DFT results

Fe3Pt4Al (space group Pmmm), (001) surface
functional: r2SCAN meta-GGA
surface energy σ: 2.08 J m-2

Ba₈AgGa₂ (space group C2/m)
functional: r²SCAN+rVV10
remark: the magnetic order is undecided
highest magnetic moment on any atom: 0.05 μ_B
magnetisation μ0M: 0.01 T
unsigned degree of spin polarisation at EF: 12 %

Pd₂AuBi (space group Fm3̄m)
functional: r²SCAN+rVV10
magnetization M: 0.00 Bohr magnetons per atom

HfPt₁₂Sn₃ (space group P4/mmm)
functional: r2SCAN meta-GGA
mean atomic volume: 16.3 Å3/atom

GdFeNi₄ (space group Cmmm)
functional: r2SCAN meta-GGA
rigidity modulus: 73 GPa
Young's modulus of elasticity: 188 GPa

Ba₇SrBi₁₆O₄₈ (space group P3̄1m)
functional: r2SCAN meta-GGA
ΔEf: -1.49 eV atom⁻¹

CdAlSbTe (space group R3m)
functional: an optimally tuned hybrid with spin-orbit coupling
calculated band gap: 1.72 eV

barium hypomanganate(0001) surface (space group R3̄m)
functional: the study of adsorption in HSE06 (starting from r²SCAN's structures)
H adsorption energy (HSE06): -0.59 eV

zirconium trisulphide (space group P2₁/m)
functional: r²SCAN+D4
K0: 39 GPa

Ba₅Tl₂I₂(100) surface (space group Cmce)
functional: r²SCAN+rVV10
surface energy σ: 0.24 J m-2

BaGdCl₅ (space group C2/c)
functional: r²SCAN+U ΔSCF, scaled to measurement
energy of the first 4f→5d absorption band of Ce³⁺: 3.56 eV
Ce³⁺ 5d–4f emission energy: 3.42 eV

SrPtSn (space group Pnma)
functional: r2SCAN meta-GGA
ΔEf: -0.94 eV atom⁻¹

Fe₅Ni₆Si (space group C2/m)
functional: r2SCAN meta-GGA
K0: 193 GPa

TlCu₆S₄ (space group I4/mmm)
functional: r2SCAN meta-GGA
ΔEf: -0.26 eV atom⁻¹

Sc₂GeSe₄ (space group Fd3̄m), As_Se
functional: r²SCAN+rVV10, against HSE06's band edges
depth ΔE of the deepest defect level from the closer of Ec and Ev: 0.20 eV
donor level below the CBM: 1.08 eV
EA − EV: 0.20 eV
classical carrier capture barrier ΔEb: 1.13 eV
acceptor-related emission peak energy: 0.88 eV

Ga₇AlSi₈O₂₈ (space group P1)
functional: r2SCAN meta-GGA
K0: 133 GPa

ZrZn(110) surface (space group Pm3̄m)
functional: r2SCAN meta-GGA
remark: on (110)
r²SCAN barrier height Eb for dissociative chemisorption of gaseous H₂: 0 eV

thiospinel magnesium thiochromite
functional: r2SCAN meta-GGA
rigidity modulus: 36 GPa
Young's modulus of elasticity: 95 GPa

luzonite Ga₀.₇₅Al₀.₂₅As (space group P4̄3m)
functional: r2SCAN meta-GGA
donor level depth EC − ED (hydrogenic model): 6.9 meV
hydrogenic donor radius: 82.8 angstrom
static permittivity εs in the screened Coulomb potential of a point charge: 12.6

FeTiTaO6 (space group P42nm)
functional: r²SCAN+U
mean atomic volume: 10.9 Å3/atom

Hf₃Si₂ (space group P4/mbm)
functional: r²SCAN, with faces that a learned potential relaxed and DFT didn't
formation energy of a 5 nm nanoparticle from MLIP-relaxed slabs (no DFT relaxation): -0.512 eV atom⁻¹

MgGeBr₄ (space group R3̄m)
functional: r²SCAN+rVV10
ΔEf: -1.12 eV atom⁻¹

ScWSi (space group P6̄2m)
functional: DFT-LDA
rigidity modulus: 79 GPa
Young's modulus of elasticity: 206 GPa

CdNi₇C₃₂O₃₂ (space group R3)
functional: HSE06 hybrid DFT
calculated direct band gap: 2.62 eV

Ta₂V₃C₄(101) surface (space group C2/m)
functional: r2SCAN meta-GGA
work function Φ: 4.18 eV

Ag₂MgSiTe₄ (space group I4̄2m)
functional: r2SCAN meta-GGA
clamped-ion permittivity ε∞ computed with the r2SCAN functional: 7.99

Li₂FeTiO₄ (space group Cm)
functional: r²SCAN+U
highest magnetic moment on any atom: 3.39 μ_B
magnetisation μ0M: 0.00 T
energetic preference for ferromagnetism over the lowest-lying alternative ordering: -58 meV per magnetic atom

LiNb₂O₅ (space group Cmmm)
functional: HSE06 hybrid DFT
ΔEf: -2.56 eV atom⁻¹

Ce3P2Te (space group P-3m1)
functional: r2SCAN meta-GGA
calculated band gap: 0.00 eV

Bi₂O₂(SO₄) (space group C2/c), (101̄) surface
functional: r2SCAN meta-GGA
ionization potential: 6.13 eV

Mg3Se2S (space group P-3m1)
functional: r2SCAN meta-GGA
remark: no self-trapped carrier was found
stabilisation energy of the self-trapped hole relative to the delocalised hole: 0.00 eV

Ba2NbO4 (space group I4/mmm), (001) surface
functional: RPBE
DFT-RPBE adsorption energy E_ads of C: 4.61 eV